First-principles data

O vacancy holding one H in amorphous In-Ta oxide (In:Ta = 5:1), averaged across sites by r2SCAN (remark: a learned potential made the glass; not checked against measurements; leaves out levels buried in the valence band, so may be too shallow) → filled Kohn-Sham defect level relative to the conduction band minimum (charge -1) -0.66 eV
O-site vacancy in 5:1 In:Mg amorphous oxide (cation atomic ratio), averaged across sites by r2SCAN (remark: a learned potential made the glass; probably too shallow; leaves out levels buried in the valence band, so may be too shallow; some of its traps are shallow in r2SCAN, and may ionise in a larger cell) → filled Kohn-Sham defect level relative to the conduction band minimum (charge 0) -0.27 eV
single hydrogen atom at an oxygen vacancy site in amorphous In-Ga-Zn oxide, cation ratio In:Ga:Zn = 3:1:1, mean over the 4 sites having 2 In and 2 Zn as neighbours by HSE06 (remark: a learned potential made the glass; not checked against measurements; leaves out levels buried in the valence band; some of its traps are shallow in r2SCAN, and may ionise in a larger cell) → filled Kohn-Sham defect level relative to the conduction band minimum (charge -1) -0.23 eV
an O vacancy in amorphous In-Mg-Zn oxide (In:Mg:Zn = 3:1:2), mean over sites by HISS (remark: a learned potential made the glass; leaves out levels buried in the valence band, so may be too shallow; some of its traps are shallow in r2SCAN, and may ionise in a larger cell) → filled Kohn-Sham defect level relative to the conduction band minimum (charge 0) -1.50 eV
interstitial hydrogen in amorphous indium niobium oxide (In:Nb = 5:1), averaged across sites by HISS (remark: a learned potential made the glass; not checked against measurements; leaves out levels buried in the valence band, so may be too shallow; some of its traps are shallow in r2SCAN, and may ionise in a larger cell) → filled Kohn-Sham defect level relative to the conduction band minimum (charge -1, as a hydroxyl beside two trapped electrons) -1.78 eV
O vacancy holding one H in amorphous Sn-Zn oxide (Sn:Zn = 1:1), averaged across sites by HISS (remark: a learned potential made the glass; not checked against measurements; leaves out levels buried in the valence band, so may be too shallow; some of its traps are shallow in r2SCAN, and may ionise in a larger cell) → filled Kohn-Sham defect level relative to the conduction band minimum (charge -1) -1.51 eV
O-site vacancy in 5:1 In:Y amorphous oxide (cation atomic ratio), mean value for 5 oxygen sites, each 3-fold coordinated by indium by HSE06 (remark: a learned potential made the glass; probably too shallow; leaves out levels buried in the valence band; some of its traps are shallow in r2SCAN, and may ionise in a larger cell) → filled Kohn-Sham defect level relative to the conduction band minimum (charge 0) -0.99 eV
O-site vacancy in 1:1 In:Sn amorphous oxide (cation atomic ratio), mean of 5 O sites, each with 2 In + 1 Sn nearest neighbours by HSE06 (remark: a learned potential made the glass; probably too shallow; leaves out levels buried in the valence band; some of its traps are shallow in r2SCAN, and may ionise in a larger cell) → filled Kohn-Sham defect level relative to the conduction band minimum (charge 0) -0.94 eV
O-site vacancy in 5:1 In:Hf amorphous oxide (cation atomic ratio), averaged across sites by r2SCAN (remark: a learned potential made the glass; probably too shallow; leaves out levels buried in the valence band, so may be too shallow; some of its traps are shallow in r2SCAN, and may ionise in a larger cell) → filled Kohn-Sham defect level relative to the conduction band minimum (charge 0) -0.63 eV
single hydrogen atom at an oxygen vacancy site in amorphous Ga-Sn-Zn oxide, cation ratio Ga:Sn:Zn = 1:2:4, averaged across sites by HSE06 (remark: a learned potential made the glass; not checked against measurements; leaves out levels buried in the valence band, so may be too shallow; some of its traps are shallow in r2SCAN, and may ionise in a larger cell) → filled Kohn-Sham defect level relative to the conduction band minimum (charge -1) -1.14 eV
hydrogen interstitial (H_i) in a-In-Hf-Zn-O with In:Hf:Zn = 3:1:2, averaged across sites by DD-PBE0 (remark: a learned potential made the glass; not checked against measurements; leaves out levels buried in the valence band, so may be too shallow; some of its traps are shallow in r2SCAN, and may ionise in a larger cell) → filled Kohn-Sham defect level relative to the conduction band minimum (charge -1, as a hydroxyl beside two trapped electrons) -1.78 eV
O-site vacancy in 5:1 In:W amorphous oxide (cation atomic ratio), averaged across sites by HISS (remark: a learned potential made the glass; leaves out levels buried in the valence band, so may be too shallow) → filled Kohn-Sham defect level relative to the conduction band minimum (charge 0) -2.06 eV